Computed values

orthorhombic Pb3 S1 Se2 Sn1 Te1 (Pmm2, #25) | r²SCAN (remark: without LO-TO splitting) | ω_max(Γ) 198 cm^-1
trigonal Ge12 Pb1 Si3 (P3m1, #156) | BEEF-vdW | density of states within about 0.4 eV of the Fermi energy 0.127 states/eV per atom
tetragonal Cl4 Rb2 Zn1 (I4/mmm, #139) | rSCAN | electron effective mass m* 0.53 m_0
trigonal Ga7 In1 S2 Se6 (P3m1, #156), at 1 GPa | r2SCAN+D3(BJ) | a-axis lattice constant 3.722 Å | c 31.44 Å | ρ 5.022 g/cc | avg. NN distance rNN 2.435 Å | minimum first-shell distance around Ga 2.366 Å | longest Ga bond length in the first coordination shell 2.594 Å
tetragonal Ru3 Ta1 Ti2 (P4/mmm, #123) | GGA-PBEsol | bulk modulus 244 GPa
monoclinic K3 S1 Se3 Ta1 (Cm, #8) | GGA-PBEsol | ε(0) 7.9
hexagonal Ni1 Ru1 V1 (P-6m2, #187) | HSE06 (remark: without LO-TO splitting) | ω_max(Γ) 286 cm^-1
orthorhombic Na2 Rb2 Te4 Ti1 (C222, #21) | GGA-PBEsol | direction-averaged hole mass mh (harmonic mean) 0.790 m_0
BaMgTeSe (Pm) | TASK | direction-averaged hole mass mh (harmonic mean) 0.488 m_0
rhombohedral As3 Ga3 In2 Sb2 (R3m, #160) | N12 | ΔEf -0.15 eV/atom
hexagonal Na1 P1 Rb2 (P63/mmc, #194), +0.75% biaxial strain in the (0001) plane | HLE17 | calculated smallest valence-to-conduction band gap at the same k-point 0.911 eV
MgScCu2 (Fm-3m) | OFR2 | atomic volume 15.7 Å³ per atom
tetragonal Cu1 Sn1 Zr2 (P4/mmm, #123) | GGA-PBEsol | atomic volume 19.0 Å³ per atom
monoclinic Ag2 La2 O5 (C2/m, #12), -3% biaxial strain in the (100) plane | r²SCAN | longest La bond length in the first coordination shell 2.746 Å | strain perpendicular to the (100) plane 2.905 %
monoclinic As1 Ga2 Mg4 N8 P1 (Pm, #6) | r2SCAN+D4+SOC | atomic volume 11.3 Å³ per atom
tetragonal Ge1 Mg4 Mn4 Si3 (I4mm, #107), +1.5% uniaxial strain along [110], other dimensions held | r²SCAN (remark: not the ground state; doubtful: the cells may be in different spin or electronic states, so their differences needn't come from the stated change) | avg. NN distance rNN 2.549 Å | minimum first-shell distance around Mg 2.716 Å | longest Mg bond length in the first coordination shell 2.947 Å